DFT results

Calculations on ordered MgS0.5Te0.5 [P3m1] with r2SCAN meta-GGA yield a ΔH_f of -1.29 eV/atom.